DFT results

CF2 on clean RuO2(110), coverage 0.85 × 10¹⁴ cm⁻², molecular state | rev-vdW-DF2 (remark: the same calculation in r2SCAN+rVV10 missed its lab check) | adsorption energy, defined as E(adsorbate/surface) − E(surface) − E(free adsorbate): -2.79 eV